formula  space group  theory  remark  E_f [eV/atom]
Ga1 In1 La2 O6  R-3, #148  revPBE  -  -2.53
Ge1 N4 Si2  I-42d, #122  PET-MAD-S 1.6 (machine-learned potential)  -  -0.86
C1 Ge1 Mn2 Y1  Cmcm, #63  DFT (r2SCAN)  doubtful: it includes the strain energy of another functional's geometry  -0.44
C1 Ge1 O8 Si2  P3, #143  MS2  doubtful: it includes the strain energy of another functional's geometry  -1.90